Computed values

* AlCu3GaHf2Ni (P3m1, #156): SCAN near-Fermi-level density of states (DOS, window half-width ≈ 0.4 eV) 0.394 states/eV per atom
* Cd3MgSe6Zn2 (Cm, #8), (001)-plane biaxial strain: -1.5%, cell clamped out of plane: HSE06 hybrid DFT computed E_g (direct) 2.045 eV
* O2Si (P2_1, #4): DD-RSH-CAM computed energy gap 10.8 eV; vs experiment: O2Si (phase not stated): band gap 8.6 eV (bulk)
* ordered Sn0.5Si2.5N4 (I-4, #82): GGA-PBEsol lowest zone-center optical phonon frequency (negative if imaginary) 146.0 1/cm, average electronic part of the relative permittivity 5.072, direction-averaged n(0) 2.252, n_e − n_o 0.002
* NiPt2 (Immm, #71), FM spin arrangement: r2SCAN-L magnetic moment 0.5 μB per atom
* Y5CoHg4 (P4/mmm), at 2 GPa: PBEsol+DMFT largest screened d-shell local moment in the paramagnetic phase 0.694 μB, max. d-shell μ_inst 1.579 μB, quasiparticle mass enhancement 1/Z 1.299
* AgSnU (P6_3/mmc, #194): HSE06 hybrid DFT magnetic moment 1.0 μB per atom
* InNZr2 (P6_3/mmc, #194), uniaxially strained by +1% along [0001]: r2SCAN meta-GGA a-axis lattice constant 3.283 Å, c-axis lattice parameter 15.04 Å, crystal density 7.361 g/cm^3, avg. NN distance r_NN 2.491 Å, distance from zirconium to the closest atom in its first coordination shell 2.275 Å, maximum first-shell bond length around zirconium 2.275 Å; vs experiment: unstrained InNZr2 (MAX phase, P63/mmc): a = 3.27, c = 14.83 Å; unstrained InNZr2 (P63/mmc): density 7.53 g/cm³ (theoretical density from lattice parameters)
* Cu5In2 (Cccm): GGA-PBEsol computed energy gap 0.0 eV
* LaLuO3 (R-3c): GGA-PBEsol formation energy -3.5 eV atom⁻¹
* BaCsP (P4/nmm, #129): DFT-LDA second-order elastic constant C13 14.15 GPa, second-order elastic constant C33 35.63 GPa, second-order elastic constant C44 2.60 GPa, isotropic Poisson ratio (VRH) 0.352
* InS3Sc (Cmc2_1, #36): N12-SX computed energy gap 2.7 eV
* Rb2SiSb2 (Ibam): MACE-MPA-0 (machine-learned potential) mean atomic volume 40 Å³ per atom
* BN (Fmm2): r2SCAN+rVV10 CBM effective mass 0.45 m_0
* ordered Sn0.1Ge0.3Si0.6 (I-4m2, #119): GFN1-xTB (tight binding) Voigt–Reuss–Hill shear modulus 33.67 GPa, isotropic Young's modulus in the Voigt–Reuss–Hill (VRH) scheme 88.21 GPa, second-order elastic constant C11 127.6 GPa, second-order elastic constant C12 44.93 GPa, second-order elastic constant C13 60.82 GPa, second-order elastic constant C33 108.0 GPa
* Ba2MnSe4 (I4/mmm): r2SCAN meta-GGA (remark: not the ground state) mean atomic volume 29 Å³ per atom
* LiCdBi (Cmcm): rev-vdW-DF2 near-Fermi-level density of states (DOS, window half-width ≈ 0.2 eV) 0.436 states/eV per atom
* AsPdPt2Te (P2_1/m, #11): r2SCAN meta-GGA mean atomic volume 19 Å³ per atom
* Cu3Ti4 (I4/mmm, #139): SOGGA near-Fermi-level density of states (DOS, window half-width ≈ 0.2 eV) 0.614 states/eV per atom
* ordered Mg0.4Hg0.2Zn0.4Te (I-4m2, #119): r2SCAN meta-GGA hole effective mass (harmonic mean over directions) 0.320 m_0
* IrCu4Ag (P3m1), +3% uniaxial strain along [11-20], other dimensions held: HSE06 hybrid DFT strain energy 8.884 meV per atom, uniaxial stress (+ tensile, − compressive) 6.884 GPa
* ordered PbHg2S0.5Se2.5 (P3m1, #156): WC mean atomic volume 31 Å³ per atom
* B3P2As (Pmm2): GGA-PBEsol incompressibility 160 GPa
* GeTi8 (I4/mmm, #139), uniaxially strained by -1% along [110]: r2SCAN meta-GGA average strain perpendicular to the loading direction 0.402 %
* wurtzite AlP (P6_3mc, #186), ε_biax = -2.25% in the (0001) plane: GW (G0W0@PBEsol) computed E_g (direct) 3.680 eV; vs experiment: unstrained AlP (F-43m): smallest direct gap 3.62 eV
* As3Nb2P3Ta3V (C2, #5), uniaxial [001] strain of +4.5%, laterally clamped: rSCAN computed energy gap 0.0 eV
* CoGeLa2Si (Cm, #8): r2SCAN meta-GGA distance from germanium to the closest atom in its first coordination shell 2.464 Å, maximum first-shell bond length around germanium 2.589 Å
* B1 BaO, sheared by +4.5% between the [001] and [110] axes: r2SCAN meta-GGA (remark: doubtful) CBM effective mass 0.50 m_0; vs experiment: unstrained BaO (phase not stated): electron mass 0.86 m_e (500 to 700 K, polaron, Hall mobility)
* AlFe3Y2 (R-3m, #166): PET-OMat-S (machine-learned potential) mean atomic volume 16 Å³ per atom
* Sr3Ge2O7 (I4/mmm), +3% uniaxial strain along [110]: r2SCAN meta-GGA mean atomic volume 12 Å³ per atom
* Co4Ge2Si2V3 (Immm, #71): HISS near-Fermi-level density of states (DOS, window half-width ≈ 0.4 eV) 0.365 states/eV per atom
* CuScSe2 (P3m1, #156): HSEsol computed energy gap 1.5 eV